Computed values

DFT (PBEsol) run on MnCoFe6Ni16 (Cmmm) finished: DOS within ~0.4 eV of EF = 0.989 states/eV per atom, spin polarisation of the electronic states near the Fermi level = -38.05 %, polycrystalline shear modulus in the Voigt-Reuss-Hill approximation = 106.2 GPa, E_VRH = 273.9 GPa, highest Gamma-point phonon wavenumber of the calculated cell = 321.2 cm-1, largest atomic spin magnetic moment = 2.800 μB
r2SCAN+SOC run on LaY2Cu2Al7 (C2/m), neutral La-on-Y antisite, 36-atom cell finished: DOS within ~0.4 eV of EF = 0.383 states/eV per atom
SOGGA run on Hf3Co2Au3 (P-62m), Pt_Au defect, site fraction 1/9 finished: DOS within ~0.4 eV of EF = 0.639 states/eV per atom
rVV10 run on hexagonal Sb2Te, Co_Sb defect (site 3 of 3), site fraction 1/24 finished: DOS within ~0.4 eV of EF = 0.322 states/eV per atom
r2SCAN+rVV10 run on Zr5Ni2 (C2/c) finished: DOS within ~0.4 eV of EF = 1.070 states/eV per atom
HSE06 hybrid DFT run on Sc2Nb3Ge3 (Amm2), As_Ge defect (site 2 of 4), site fraction 1/12 finished: DOS within ~0.4 eV of EF = 0.397 states/eV per atom
vdW-DF3-opt1 run on La2Pd4ZnAl3 (C222) finished: DOS within ~0.4 eV of EF = 0.678 states/eV per atom
rev-vdW-DF2 run on α-tungsten diphosphide, Cl_P defect (8-fold site), Cl doping level: 4.17% finished: DOS within ~0.4 eV of EF = 0.334 states/eV per atom
HSE06 hybrid DFT run on Y4Co4InGa (P4/m) (remark: doubtful: it relaxed to a cell whose proportions differ from the given one's by over 8%) finished: DOS within ~0.4 eV of EF = 0.363 states/eV per atom, spin polarisation of the electronic states near the Fermi level = 12.68 %, polycrystalline shear modulus in the Voigt-Reuss-Hill approximation = 41.85 GPa, E_VRH = 103.0 GPa, largest atomic spin magnetic moment = 1.813 μB, VRH Poisson's ratio = 0.231
LAK run on PtCo2NiGe4 (Pm) finished: DOS within ~0.4 eV of EF = 0.295 states/eV per atom
r2SCAN meta-GGA run on PdCu5 (Cmmm), Cd_Cu defect (site 1 of 3), site fraction 1/30 finished: DOS within ~0.4 eV of EF = 0.291 states/eV per atom
HSE06 hybrid DFT run on Ba3Ta2O7 (I4/mmm), Nb_Ta defect, site fraction 1/4 finished: DOS within ~0.4 eV of EF = 0.213 states/eV per atom
vdW-DF2 run on TaW3SSe7 (Pm) finished: DOS within ~0.4 eV of EF = 0.284 states/eV per atom
DFT (PBEsol) run on TiNbZn4 (F-43m), V_Zn× defect, 24-atom supercell finished: DOS within ~0.4 eV of EF = 1.016 states/eV per atom
r2SCAN meta-GGA run on Mg3Sc3CuGe2 (P31m) finished: DOS within ~0.4 eV of EF = 0.416 states/eV per atom
r2SCAN+SOC run on Zr4Nb2C3N3 (C2/m) finished: DOS within ~0.4 eV of EF = 0.248 states/eV per atom